First-principles data

Formula & Symmetry & System & Theory & Remark & Isotropic ⁹¹Zr HFCC [MHz] \\
\hline
monoclinic ZrO2 & P21/c & La on Zr's site next to N on O's site, charge +3, spin 1/2, on the O site with 3 Zr at a mean 2.09 Å, about C1 symmetry, nucleus: Zr with 7 O at 2.02 to 2.30 Å and 1 N at 2.58 Å, 2.58 Å from the atom with the most spin & PBEsol on HSE06 geometries & the isotropic part is numerically unsure by about 3 MHz; the isotropic part lacks core polarization & -15.2 \\
HZO & Pc, monoclinic & scandium–fluorine defect pair (Sc$_{Hf}$–F$_{O}$), polar orthorhombic phase, Hf and Zr in alternate (001) planes, charge -1, spin 1/2, on the O site with 2 Hf and 1 Zr at a mean 2.11 Å, about C1 symmetry, nucleus: Zr with 6 O at 2.08 to 2.27 Å and 1 F at 2.34 Å, with the most spin & DD-PBE0 on HSE06 geometries & hardly checked against measurements for such a metal; much of the isotropic part may be the PAW potential's error; the isotropic part is numerically unsure by about 3 MHz; the orbital term is left out, and may be large; the isotropic part lacks core polarization & 69.1 \\